monoclinic HfO2 in P21/c, vacancy of Hf next to interstitial H, net spin 0 μB at charge +1 and 1 μB at charge 0, in a metastable form at charge +1 | HSE (remark: may be a broken-symmetry spin state; from an extrapolated curve; such values missed their lab check) | relaxation energy (charge +1, from the geometry of charge 0): 0.90 eV | Huang Rhys factor (charge +1, from the geometry of charge 0): 29
beta-Ga2O3 in C2/m, interstitial H next to interstitial O, net spin 1 μB at charge +2 and 0 μB at charge +1 | HSE (remark: the pair isn't bound at some charges; from an extrapolated curve; such values missed their lab check) | relaxation energy (charge +2, from the geometry of charge +1): 1.47 eV | Huang Rhys factor (charge +2, from the geometry of charge +1): 44
B4 zinc monoxide, vacancy-hydrogen pair (Va_Zn–H_i), μ_tot(q = 0) = 1 μB, μ_tot(q = -1) = 0 μB | HSE (remark: from an extrapolated curve; such values missed their lab check) | relaxation energy (charge 0, from the geometry of charge -1): 0.56 eV | Huang Rhys factor (charge 0, from the geometry of charge -1): 18
4H-SiC in P63mc, B on C's site next to Mg on Si's site, on the quasi-cubic site of C and the quasi-cubic site of Si, net spin 2 μB at charge +1 and 1 μB at charge 0, in a metastable form at charge 0 | r²SCAN (remark: one charge is never the lowest (negative U); such values missed their lab check) | relaxation energy (charge +1, from the geometry of charge 0): 0.35 eV | Huang Rhys factor (charge +1, from the geometry of charge 0): 6.3 | effective phonon energy (charge +1, along the +1/0 configuration coordinate): 48 meV | relaxation energy (charge 0, from the geometry of charge +1): 0.32 eV | Huang Rhys factor (charge 0, from the geometry of charge +1): 5.8 | effective phonon energy (charge 0, along the +1/0 configuration coordinate): 46 meV
ordered Hf0.5Zr0.5O2 in Pc, no. 7, scandium-vacancy pair (ScHf–VO), O position, neighbour shell 2 Hf + 1 Zr averaging 2.11 Å, spin moment 1 μB at q = +2, 0 μB at q = +1 | DD-r2SCAN (remark: from an extrapolated curve; such values missed their lab check) | relaxation energy (charge +2, from the geometry of charge +1): 1.24 eV | Huang Rhys factor (charge +2, from the geometry of charge +1): 33
α-quartz silicon(IV) oxide, magnesium-lithium pair (Mg_Si–Li_i), net magnetization 1 μB (q = +2), 2 μB (q = +1), metastable geometry for q = +1 | r²SCAN (remark: it has rearranged away from the named sites; the same atoms are lower as another defect; a lower electronic state was found; one charge would lose its carrier to a band; from an extrapolated curve; such values missed their lab check) | relaxation energy (charge +2, from the geometry of charge +1): 3.20 eV
diamond cubic Si in Fd-3m, B on Si's site next to interstitial Cr, net spin 4 μB at charge +1 and 5 μB at charge 0 | HISS (remark: such values missed their lab check) | relaxation energy (charge +1, from the geometry of charge 0): 0.04 eV | Huang Rhys factor (charge +1, from the geometry of charge 0): 1.5 | effective phonon energy (charge +1, along the +1/0 configuration coordinate): 26 meV | relaxation energy (charge 0, from the geometry of charge +1): 0.04 eV | Huang Rhys factor (charge 0, from the geometry of charge +1): 1.4 | effective phonon energy (charge 0, along the +1/0 configuration coordinate): 25 meV
monoclinic zirconium(IV) oxide in P21/c, no. 14, carbon interstitial (C_i), μ_tot(q = +1) = 1 μB, μ_tot(q = 0) = 0 μB | DD-r2SCAN (remark: one charge is never the lowest (negative U); such values missed their lab check) | relaxation energy (charge +1, from the geometry of charge 0): 1.43 eV | Huang Rhys factor (charge +1, from the geometry of charge 0): 29 | effective phonon energy (charge +1, along the +1/0 configuration coordinate): 45 meV | relaxation energy (charge 0, from the geometry of charge +1): 1.42 eV | Huang Rhys factor (charge 0, from the geometry of charge +1): 24 | effective phonon energy (charge 0, along the +1/0 configuration coordinate): 55 meV